ZrHfCN (R3m), neutral Hf-on-Zr antisite, 28-atom cell / PBE / mean outward NN displacement Δr around the defect: -0.022 Å / maximum displacement of a host atom from its unrelaxed position: 0.028 Å
TiBe3 (C2/m, no. 12), neutral vacant beryllium site (site 2 of 3), supercell of 36 atoms / PBEsol / mean outward NN displacement Δr around the defect: -0.022 Å / maximum displacement of a host atom from its unrelaxed position: 0.140 Å
ordered Ge0.5Si2.5N4 (Pm, no. 6), neutral vacant silicon site (site 4 of 5), supercell of 28 atoms / PBE / mean outward NN displacement Δr around the defect: 0.099 Å / maximum displacement of a host atom from its unrelaxed position: 0.170 Å
Sn4Au (C2/c, no. 15), neutral vacant gold site, supercell of 30 atoms / r²SCAN / mean outward NN displacement Δr around the defect: -0.179 Å / maximum displacement of a host atom from its unrelaxed position: 0.272 Å